Compound & Space group & Case & Functional & Remark & Result \\
\hline
bixbyite indium oxide & - & V_In-Ga_In, 6-fold O-coordinated In site (mean distance 2.19 Å) and 6-fold O-coordinated In site (mean distance 2.19 Å), total magnetic moment 1 μB for q = 0 and 0 μB for q = -1 & DD-r2SCAN & the host also self-traps holes; such barriers missed their lab check, and real ones can be far lower & non-radiative hole-capture barrier by Marcus theory, starting from charge state -1 0.22 eV \\
o-hafnium oxide & Pca21, #29 & W_Hf center, total spin moment of 0 μB in the +2 charge state and 1 μB in the +1 charge state & DFT-HSE06 & such barriers missed their lab check, and real ones can be far lower & Marcus barrier height for electron trapping at the defect with charge +2 1.15 eV; classical h⁺ capture barrier (CCD curve crossing, q_initial = +1) 1.24 eV; non-radiative hole-capture barrier by Marcus theory, starting from charge state +1 1.05 eV \\
4H-silicon carbide & P63mc, #186 & O_i-Si_C, C k-site, spin moment 0 μB at q = +2, 1 μB at q = +1, not the ground-state structure at q = +2 but a metastable one & DFT-r2SCAN & one charge is never the lowest (negative U); other motions may carry the capture; such barriers missed their lab check, and real ones can be far lower & Marcus barrier height for electron trapping at the defect with charge +2 0.06 eV \\
monoclinic gallium oxide & - & V_O-Ca_Ga, Ga site with 4 O neighbours at a mean 1.84 Å and O site with 3 Ga neighbours at a mean 1.91 Å, magnetic moment 2 μ_B at q = +3 and 1 μ_B at q = +2 & DFT-r2SCAN & one charge would lose its carrier to a band; from an extrapolated curve; such barriers missed their lab check, and real ones can be far lower & Marcus barrier height for electron trapping at the defect with charge +3 2.34 eV \\
zinc-blende GaP & F-43m & interstitial Ga, net spin 0 μB at charge +1 and 1 μB at charge 0 & DFT-HSE06 & one charge is never the lowest (negative U); other motions may carry the capture; one vibration describes it poorly; from an extrapolated curve; such barriers missed their lab check, and real ones can be far lower & non-radiative hole-capture barrier by Marcus theory, starting from charge state 0 0.47 eV \\
baddeleyite (zirconia) & - & As_Zr center, total spin moment of 0 μB in the +1 charge state and 1 μB in the 0 charge state & DFT-r2SCAN & one charge is never the lowest (negative U); the carrier changes its orbital on the way; such barriers missed their lab check, and real ones can be far lower & Marcus barrier height for electron trapping at the defect with charge +1 0.01 eV \\
HfZrO4 (HZO) & Pc, #7 & V_O-Ga_Hf, O site, CN = 2 Hf + 1 Zr, ⟨d⟩ = 2.11 Å, M = 0 μB (q = -1) and 1 μB (q = -2) & DFT-r2SCAN & from an extrapolated curve; such barriers missed their lab check, and real ones can be far lower & Marcus barrier height for electron trapping at the defect with charge -1 0.11 eV \\
w-aluminum nitride & - & K_Al center, total spin moment of 0 μB in the 0 charge state and 1 μB in the -1 charge state & HISS & the spin is unsure; may be a broken-symmetry spin state; such barriers missed their lab check, and real ones can be far lower & non-radiative hole-capture barrier by Marcus theory, starting from charge state -1 0.37 eV \\
diamond cubic silicon & Fd-3m, #227 & O_i-S_Si, overall spin moment 1 μB when the defect charge is +1, 0 μB when it is 0, metastable arrangement when it is 0 & DD-r2SCAN & other motions may carry the capture; the carrier changes its orbital on the way; from an extrapolated curve; such barriers missed their lab check, and real ones can be far lower & non-radiative hole-capture barrier by Marcus theory, starting from charge state 0 0.62 eV \\
low quartz (silica) & - & H_i-V_Si, total spin moment of 0 μB in the -1 charge state and 1 μB in the -2 charge state & DFT-HSE06 & a lower electronic state was found; one charge is never the lowest (negative U); one vibration describes it poorly; from an extrapolated curve; such barriers missed their lab check, and real ones can be far lower & Marcus barrier height for electron trapping at the defect with charge -1 0.03 eV \\
zinc-blende gallium arsenide & F-43m, #216 & Cu_Ga center, total spin moment of 2 μB in the 0 charge state and 1 μB in the -1 charge state & DFT-r2SCAN & depends on the cell's size; such barriers missed their lab check, and real ones can be far lower & non-radiative hole-capture barrier by Marcus theory, starting from charge state -1 0.08 eV \\
alpha-gallium nitride & - & V_Ga-Zn_Ga, overall spin moment 2 μB when the defect charge is -2, 1 μB when it is -3, metastable arrangement when it is -3 & DFT-HSE06 & the pair isn't bound at some charges; such barriers missed their lab check, and real ones can be far lower & Marcus barrier height for electron trapping at the defect with charge -2 0.06 eV; non-radiative hole-capture barrier by Marcus theory, starting from charge state -3 1.08 eV \\
beta-silicon nitride & - & V_N-O_N, 3-fold Si-coordinated N site (mean distance 1.73 Å) and 3-fold Si-coordinated N site (mean distance 1.74 Å), total magnetic moment 0 μB for q = +2 and 1 μB for q = +1, metastable configuration for q = +1 & DFT-r2SCAN & one charge is never the lowest (negative U); the pair isn't bound at some charges; such barriers missed their lab check, and real ones can be far lower & Marcus barrier height for electron trapping at the defect with charge +2 0.79 eV; classical h⁺ capture barrier (CCD curve crossing, q_initial = +1) 0.79 eV; non-radiative hole-capture barrier by Marcus theory, starting from charge state +1 0.70 eV \\
cubic yttrium oxide & Ia-3, #206 & Cu_Y center, Y site type: 6 × O at mean 2.28 Å, spin polarization 2 μB at q = 0 and 1 μB at q = -1, metastable minimum used for q = -1 & DD-r2SCAN & such barriers missed their lab check, and real ones can be far lower & Marcus barrier height for electron trapping at the defect with charge 0 2.26 eV \\
zinc-blende SiGe & - & V_Ge-P_Si, ordered-alloy cell, N↑ − N↓ equivalent to 0 μB with defect charge -1 and 1 μB with defect charge -2 & DFT-r2SCAN & the same atoms are lower as another defect; other motions may carry the capture; one charge would lose its carrier to a band; such barriers missed their lab check, and real ones can be far lower & non-radiative hole-capture barrier by Marcus theory, starting from charge state -2 1.17 eV \\
alpha-Al2O3 & R-3c & Ga on Al's site next to interstitial H, net spin 1 μB at charge -2 and 0 μB at charge -3, in a metastable form at charge -3 & DFT-r2SCAN & the pair isn't bound at some charges; one charge would lose its carrier to a band; from an extrapolated curve; such barriers missed their lab check, and real ones can be far lower & Marcus barrier height for electron trapping at the defect with charge -2 0.41 eV \\